DFT results

Compound & Space group & System & Method & Remark & Defect formation energy [eV] \\
\hline
Cu1 In1 Sn1 & P4/nmm & neutral copper on the tin site, 24-atom supercell, referenced to the pure elements & OFR2 & doubtful: it includes the strain energy of another functional's geometry & 0.61 \\
As7 Ga8 P1 & Cmm2 & neutral arsenic on the gallium site (site 4 of 4), 32-atom supercell, referenced to the pure elements & HSE06 & doubtful: it includes the strain energy of another functional's geometry & 2.64 \\
Hf1 S1 Si1 & P4/nmm & neutral sulfur monovacancy, 24-atom supercell, referenced to the pure elements & r²SCAN & - & 3.87 \\
Pb4S3Se & Cmmm & neutral S-on-Pb antisite (next to 4 S and 2 Se), 32-atom cell, from the pure elements & PET-OMat-S (machine-learned potential) & - & 2.57 \\
Hf1 S6 Sn1 Ti1 & Cm & neutral fluorine in an interstitial position, 27-atom supercell, referenced to the pure elements & r2SCAN+D3(BJ) & - & -1.89 \\
Ba3Hf2MoO9 & P-3m1 & neutral O vacancy (next to 1 Hf and 1 Mo), 30-atom cell, from the pure elements & PBEsol & - & 5.93 \\
Al1 Sn1 Ti2 & P4/mmm & neutral aluminum monovacancy, 32-atom supercell, referenced to the pure elements & r2SCAN+rVV10 & - & 1.95 \\
Al1 As6 In5 & R3 & neutral arsenic monovacancy (site 4 of 4), 48-atom supercell, referenced to the pure elements & SevenNet-l3i5 (machine-learned potential) & - & 2.16 \\
Bi1 Ga1 Ge2 Te5 & R3m & neutral interstitial bismuth, 36-atom supercell, referenced to the pure elements & LDA & doubtful: it includes the strain energy of another functional's geometry & -0.38 \\
P4 Sr1 & P2$_{1}$/c & neutral interstitial phosphorus, 30-atom supercell, P-rich conditions & PET-OMat-S+D3(BJ) (machine-learned potential) & - & 0.74 \\
Ge1 Si2 Sn1 & P$\bar{3}$m1 & neutral silicon monovacancy (next to 3 Ge and 1 Si), 32-atom supercell, referenced to the pure elements & TPSS & doubtful: it includes the strain energy of another functional's geometry & 2.17 \\
Cs2RbInI4 & P2/m & neutral Rb-on-Cs antisite (site 2 of 2), 32-atom cell, from the pure elements & PET-OMat-S (machine-learned potential) & - & 0.10 \\
B1 Ba2 Pt6 Sb1 & R$\bar{3}$m & neutral barium monovacancy, 30-atom supercell, referenced to the pure elements & r2SCAN+SOC & doubtful: it includes the strain energy of another functional's geometry & 3.76 \\
Co2 Ga4 Hf3 & P3 & neutral gallium monovacancy (9-fold site), 27-atom supercell, referenced to the pure elements & rev-vdW-DF2 & doubtful: it includes the strain energy of another functional's geometry & 1.57 \\
C3 Mo4 Si1 & Pmm2 & neutral nitrogen in an interstitial position, 32-atom supercell, referenced to the pure elements & vdW-DF3-opt1 & doubtful: it includes the strain energy of another functional's geometry & 1.35 \\
MgTaIr2 & P4/mmm & neutral Ta-on-Ir antisite, 32-atom cell, from the pure elements & SCAN & doubtful: it includes the strain energy of another functional's geometry & 2.22 \\
Al5 N4 P1 & I$\bar{4}$m2 & neutral phosphorus on the nitrogen site (site 1 of 2), 50-atom supercell, referenced to the pure elements & HSE06 & doubtful: it includes the strain energy of another functional's geometry & 2.21 \\
In8 S1 Se4 Te3 & P3m1 & neutral selenium monovacancy (site 4 of 4), 48-atom supercell, referenced to the pure elements & r2SCAN+D3(BJ) & - & 2.87 \\
Cu2 Ga1 Ni5 & I4/mmm & neutral gallium monovacancy, 32-atom supercell, referenced to the pure elements & r2SCAN+rVV10 & doubtful: it includes the strain energy of another functional's geometry & 3.22 \\
Ag9 Al1 Zn2 & P4/mmm & neutral silver monovacancy (site 3 of 4), 24-atom supercell, referenced to the pure elements & r²SCAN & - & 0.68 \\
Mo3 Ru12 W1 & P$\bar{6}$m2 & neutral molybdenum on the ruthenium site (next to 3 Mo, 8 Ru and 1 W), 48-atom supercell, referenced to the pure elements & HSE06 & doubtful: it includes the strain energy of another functional's geometry & 0.48 \\
Ag1 Br4 Cl2 Cu1 Rb2 & I4/mmm & neutral copper on the silver site, 40-atom supercell, referenced to the pure elements & PBEsol & - & -0.19 \\
Hf1 Mg1 N4 Sc2 & P2/m & neutral magnesium monovacancy, 32-atom supercell, referenced to the pure elements & r²SCAN & - & 6.35 \\
C4 N3 O1 Zr8 & R$\bar{3}$m & neutral zirconium monovacancy (next to 3 C and 3 N), 32-atom supercell, referenced to the pure elements & LAK & doubtful: it includes the strain energy of another functional's geometry & 5.22 \\